DFT results

- IrAg (space group Pm-3m): revTPSS near-Fermi-level density of states (DOS, window half-width ≈ 0.2 eV) 1.773 states/eV per atom, ⟨v_F⟩ 3.306 10⁵ m/s
- ZrS2 (space group R-3m): DFT-HSE06 calculated E_gap 1.63 eV [experimental value: ZrS2 (C6, P-3m1): band gap = 1.68 eV (indirect)]
- ordered GaTe0.5Se0.5 (space group P3m1): SevenNet-0+D3(BJ) (machine-learned potential) frequency of the lowest Γ-point optical mode (negative values denote imaginary frequencies) 10.36 1/cm
- WZn2MnO6 (space group P1), spin-parallel state: DFT-PBEsol net magnetization 0.50 μ_B/atom
- CsCl-type AlIr, +0.75% isotropic strain within the (111) plane: DFT (LDA) volume 13.2 Å³/atom
- MoKCsOF5 (space group Imm2), (010) biaxial strain, ε_∥ = +2%, ε_⊥ = 0: DFT-HSE06 avg. NN distance r_NN 2.131 Å, minimum first-shell coordination distance d_min of Cs 3.155 Å, first-shell Cs bond distance (max.) 3.442 Å
- Ga3In3AsSb5 (space group Pmm2): PBEsol+SOC near-Fermi-level density of states (DOS, window half-width ≈ 0.4 eV) 0.406 states/eV per atom
- BiZrMg (space group P4/nmm): DFT-PBEsol frequency of the lowest Γ-point optical mode (negative values denote imaginary frequencies) 64.95 1/cm
- NiCaGe2 (space group Cmcm): DFT-PBEsol volume 17.9 Å³/atom
- PbMgK2I6 (space group Fm-3m): DFT (LDA) (remark: doubtful: it includes the strain energy of another functional's geometry) formation energy -1.36 eV per atom
- CoCu2Pt2Pd4 (space group Imm2): PET-OMat-S (machine-learned potential) frequency of the lowest Γ-point optical mode (negative values denote imaginary frequencies) 81.62 1/cm
- NiCoFeMn (space group Pmmm), at 3 gigapascals: LAK near-Fermi-level density of states (DOS, window half-width ≈ 0.4 eV) 0.658 states/eV per atom, spin polarisation of the electronic states near the Fermi level -19.14 %, maximum site-projected spin moment 3.390 Bohr magnetons
- ordered PbGe0.75Sn0.25 (space group Cmm2), +3% isotropic strain within the (100) plane: DFT-r2SCAN (remark: doubtful) ΔE vs. the undeformed cell 8.881 meV atom⁻¹
- AuNi2Fe (space group R-3m): DFT-PBEsol volume 12.6 Å³/atom
- AgC6F5 (space group Cmcm): GLLB-SC calculated minimum direct band gap 5.045 eV
- Zn2Ba (space group C2/c): DFT-PBEsol lattice parameter a 9.298 Å, unit-cell parameter b 7.475 Å, c 4.915 Å, mass density 6.074 g/cc, avg. NN distance r_NN 2.876 Å, conventional unit-cell parameter β 120.9 deg